crystal, symmetry, theory, remark, result
V20GaSi4C7, Cmm2, r²SCAN, -, volume 11.0 A^3/atom
Ba3In2O5Cl2, I4/mmm, r2SCAN+rVV10, -, "m*_DOS,e 0.36 m_e; density of states effective mass of holes mdh 2.37 m_e; minimum CB to CB+1 separation ΔE_min around the CBM 0.97 eV; electron effective mass in the lightest direction 0.27 m_e; effective electron mass mn* in the direction of largest mass 0.78 m_e; absolute CBM offset between spin channels 0.00 eV"
K3TcN3, P21/c, r²SCAN, -, crystallographic density Dx 3.14 g/cm^3; energy relative to competing phases -173 meV per atom; cohesive energy Ec 3.70 eV atom⁻¹
Zn4B6O13 (111), I-43m, r²SCAN, may be polar, specific surface energy 1.34 J/m²